Computed values

| crystal | space group | method | total magnetic moment per atom [μB/atom] |
|---|---|---|---|
| PtNiS2Cl2 | P2/m, #10 | r2SCAN+rVV10 | 0.0 |
| chalcopyrite GaCuS2 | - | r²SCAN | 0.0 |